First-principles data

formula & system & method & remark & electric quadrupole coupling constant C_Q of the O-17 nucleus [MHz] & quadrupolar asymmetry parameter η$_Q$ \\
\hline
amorphous InGaZnO4 (cooled at 270 K/ps) & O atom (bonded to 1 In, 1 Ga and 2 Zn; 3.85 Å from the defect) at interstitial H (charge -1; as H on metal; nearest metals Zn at 1.7 Å, In at 1.9 Å, Zn at 2.6 Å, Ga at 2.8 Å and Ga at 3.0 Å) & r2SCAN & such values missed their lab check; a learned potential made the glass; usually not the lowest form at this charge & 4.21 & 0.64 \\